First-principles data

When Ag1 Cs2 F6 Rh1 (No. 225) is calculated with DFT-PBEsol (remark: doubtful), the reciprocal of the direction-averaged inverse hole effective mass is 7.335 m_0. We ran r2SCAN+D3(BJ)-ATM on Al1 Bi1 Te3 (No. 11) and found that its reciprocal of the direction-averaged inverse hole effective mass is 0.614 m_0. We ran DFT-r2SCAN on Ba4 S12 Sn1 Te3 (No. 6) and found that its reciprocal of the direction-averaged inverse hole effective mass is 1.036 m_0 and its median energy of optical transitions is 4.355 eV. We ran optPBE-vdW on Sc2InAl2N5 (Imm2) and found that its reciprocal of the direction-averaged inverse hole effective mass is 0.522 m_0. We ran r2SCAN+D3(BJ) on a two-dimensional crystal of Mo2 S5 Se5 W3 (No. 8) (2-layer) and found that its reciprocal of the direction-averaged inverse hole effective mass is 1.131 m_0. We ran r2SCAN+D3(BJ) on Bi3 S4 Sb3 Te5 (No. 1) and found that its reciprocal of the direction-averaged inverse hole effective mass is 0.301 m_0. When As3 Ca3 Mg6 P2 Sb1 (No. 157) is calculated with GLLB-SC, the reciprocal of the direction-averaged inverse hole effective mass is 0.356 m_0. When Mo2 Se3 Te3 W1 (No. 8) is calculated with r2SCAN+D3(BJ), the reciprocal of the direction-averaged inverse hole effective mass is 1.097 m_0. When Ba1 Li2 S1 Se2 Si1 Te1 (No. 8) is calculated with DFT-r2SCAN, the reciprocal of the direction-averaged inverse hole effective mass is 0.742 m_0, the G_VRH is 17.58 GPa, the Young's modulus E in the Hill approximation is 45.04 GPa, the max. Γ phonon freq. (computed cell) is 495.0 cm-1, the mixing enthalpy with respect to Cm Li2BaSiSSe3 and Cm Li2BaSiSTe3 is 6.693 meV atom⁻¹ and the Poisson's ratio from the Hill-averaged bulk and shear moduli is 0.281. When InAl4PSb4 (I-4) is calculated with MGGAC, the reciprocal of the direction-averaged inverse hole effective mass is 0.319 m_0. We ran DFT-r2SCAN on In1 Li2 Sc1 Te4 (No. 43) (remark: doubtful: the gap is so narrow that the bands may be inverted) and found that its reciprocal of the direction-averaged inverse hole effective mass is 0.344 m_0. We ran DFT-r2SCAN on F9 Ga1 Sc2 (No. 164) (remark: doubtful) and found that its reciprocal of the direction-averaged inverse hole effective mass is 3.199 m_0. We ran DFT-r2SCAN on Hf1 O6 Pb2 Zr1 (No. 148) and found that its reciprocal of the direction-averaged inverse hole effective mass is 0.727 m_0 and its median energy of optical transitions is 6.705 eV. When LaNiO6I (P312) is calculated with DFT-PBEsol (remark: doubtful), the reciprocal of the direction-averaged inverse hole effective mass is 4.468 m_0. When SiC3O8 (C2) is calculated with DFT-PBEsol (remark: doubtful), the reciprocal of the direction-averaged inverse hole effective mass is 2.766 m_0. When Cs1 O8 P2 Ta1 (No. 12) is calculated with mTASK (remark: doubtful), the reciprocal of the direction-averaged inverse hole effective mass is 4.661 m_0. We ran DFT-PBEsol on LiIn5S4Se4 (P-42m) (remark: doubtful) and found that its reciprocal of the direction-averaged inverse hole effective mass is 0.381 m_0. When Ga3 In1 S1 Se3 (No. 6) is calculated with rVV10, the reciprocal of the direction-averaged inverse hole effective mass is 0.121 m_0, the G_VRH is 16.67 GPa, the Young's modulus E in the Hill approximation is 42.30 GPa and the Poisson's ratio from the Hill-averaged bulk and shear moduli is 0.269. When SrBeSbH (P3m1) is calculated with DFT-PBEsol, the reciprocal of the direction-averaged inverse hole effective mass is 0.630 m_0, the G_VRH is 42.77 GPa, the Young's modulus E in the Hill approximation is 101.2 GPa, the elastic stiffness coefficient c11 is 130.7 GPa and the elastic stiffness coefficient c12 is 26.21 GPa. We ran rVV10 on a two-dimensional crystal of Ga1 In1 Se3 (No. 11) (3-layer) and found that its reciprocal of the direction-averaged inverse hole effective mass is 0.432 m_0. We ran DFT-PBEsol on Cd2 S4 Se1 Zn3 (No. 119) and found that its reciprocal of the direction-averaged inverse hole effective mass is 0.299 m_0, its G_VRH is 25.01 GPa, its Young's modulus E in the Hill approximation is 66.90 GPa, its elastic stiffness coefficient c11 is 108.6 GPa and its elastic stiffness coefficient c12 is 36.64 GPa. When Cs2 Ge1 I4 (No. 139) is calculated with DFT-PBEsol, the reciprocal of the direction-averaged inverse hole effective mass is 0.121 m_0, the G_VRH is 6.08 GPa, the Young's modulus E in the Hill approximation is 16.02 GPa, the elastic stiffness coefficient c11 is 36.07 GPa and the elastic stiffness coefficient c12 is 4.74 GPa. When CuNiV2O7 (Cc) is calculated with r2SCAN+rVV10 (remark: doubtful), the reciprocal of the direction-averaged inverse hole effective mass is 2.043 m_0. When Li2Cd2In2Te5Se (P1) is calculated with DFT-r2SCAN, the reciprocal of the direction-averaged inverse hole effective mass is 0.354 m_0, the G_VRH is 12.90 GPa, the Young's modulus E in the Hill approximation is 33.86 GPa, the mixing enthalpy with respect to Cm LiCdInSe3 and Cm LiCdInTe3 is -3.058 meV atom⁻¹, the Poisson's ratio from the Hill-averaged bulk and shear moduli is 0.313 and the longitudinal acoustic velocity (polycrystalline average) is 3.070 km s⁻¹. When As2 S6 Sn3 (No. 147) is calculated with DFT-r2SCAN, the reciprocal of the direction-averaged inverse hole effective mass is 0.233 m_0. When As1 B8 P6 Sb1 (No. 38) is calculated with DFT-r2SCAN, the reciprocal of the direction-averaged inverse hole effective mass is 0.266 m_0 and the mixing enthalpy with respect to I-42m B4P3As and I-42m B4P3Sb is 7.571 meV atom⁻¹. We ran DFT-HSE06 on Co1 Ge1 Nb1 (No. 216) (remark: doubtful) and found that its reciprocal of the direction-averaged inverse hole effective mass is 0.600 m_0. When Rb2 S2 Se2 Sr1 Zn2 (No. 8) is calculated with DFT-PBEsol, the reciprocal of the direction-averaged inverse hole effective mass is 0.843 m_0 and the mixing enthalpy with respect to C2/m Rb2SrZn2S4 and C2/m Rb2SrZn2Se4 is 4.408 meV atom⁻¹. When O1 S1 Sb2 Se1 (No. 12) is calculated with r2SCAN+D3(BJ)-ATM, the reciprocal of the direction-averaged inverse hole effective mass is 0.927 m_0. We ran PBEsol+D3 on Cd2 Se2 Te3 Zn3 (No. 8) and found that its reciprocal of the direction-averaged inverse hole effective mass is 0.176 m_0. We ran DFT (LDA) on Ba2 Br2 C1 N2 (No. 12) (remark: doubtful) and found that its reciprocal of the direction-averaged inverse hole effective mass is 2.082 m_0. When a two-dimensional crystal of Se2 Te1 (No. 12) (3-layer) is calculated with rVV10, the reciprocal of the direction-averaged inverse hole effective mass is 0.203 m_0.